Simulation summary

Crystal	Space group	Case	Method	Result
Ba3ZrTi2O9	#99	[100] axis strained by +3%, remaining dimensions unchanged	DFT-PBEsol	average nearest-neighbor distance 2.162 Å; minimum distance from O to its nearest neighbors 1.869 Å; maximum first-shell O–neighbour separation r_max 2.094 Å
Ni3Zn	Pm-3m	-	optB88-vdW	total magnetic moment per atom 0.31 μB/atom
CoWP	#62	-	PET-MAD-S 1.6 (machine-learned potential)	mean atomic volume 12.0 A^3/atom
MgZn2Te3	#186	-	PBE+D3(BJ)	theoretical lowest direct band-gap energy E_dir 1.447 eV